Simulation summary

According to r2SCAN meta-GGA, the Cu-Ag-Ga compound Cu<sub>2</sub>AgGa<sub>8</sub> in C2/m has a computed bandgap of 0.00 eV. According to r2SCAN meta-GGA, the Y-Co-Cu compound Y<sub>2</sub>CoCu in Amm2 has a Co magnetic moment of 1.39 μ_B. At the r2SCAN meta-GGA level, the La-Y-Au compound La<sub>2</sub>YAu in P4mm shows a La 5d orbital occupancy per atom of 2.3, an occupied La 5d band center relative to the Fermi level of -1.00 eV, a La 4f orbital occupancy per atom of 0.1, an occupied La 4f band center relative to the Fermi level of -0.73 eV, an Y 4d orbital occupancy per atom of 2.0 and an occupied Y 4d band center relative to the Fermi level of -1.69 eV. According to HSE06 hybrid DFT, PdRhF6 in P21/c has a largest sphere-integrated Pd moment magnitude of 0.65 μ_B. At the r2SCAN meta-GGA level, the titanium ruthenium arsenide Ti<sub>6</sub>RuAs<sub>2</sub> in P-62m shows a ρλ product along the least favorable axis of 31.4 ×10⁻¹⁶ Ω m² and a spin polarization P of the electric current of 23 %. At the r2SCAN+rVV10 level, AuSCl<sub>3</sub> in C2/c shows an average QTAIM charge of Au of 0.64 e, an average QTAIM charge of S of 0.25 e and an average QTAIM charge of Cl of -0.30 e. At the r2SCAN+rVV10 level, the K-Sr-Mg-Bi compound K<sub>2</sub>SrMgBi<sub>2</sub> in Pmc2<sub>1</sub> shows a K 3p orbital occupancy per atom of 6.0, a DOS-weighted average of E − E<sub>VBM</sub> over occupied K 3p states of -15.08 eV, a Bi 6s orbital occupancy per atom of 1.8, a DOS-weighted average of E − E<sub>VBM</sub> over occupied Bi 6s states of -9.94 eV, a Bi 6p orbital occupancy per atom of 4.9 and a DOS-weighted average of E − E<sub>VBM</sub> over occupied Bi 6p states of -1.32 eV. According to r2SCAN+rVV10, C<sub>7</sub>H<sub>5</sub>Br<sub>2</sub>NO in P2<sub>1</sub>2<sub>1</sub>2<sub>1</sub> has a CBM effective mass of 5.90 mₑ.